DFT results

According to HSE06 hybrid DFT, MgHf2Pt4Zn (R-3m) has a density of states within about 0.2 eV of the Fermi level of 0.399 states/eV per atom.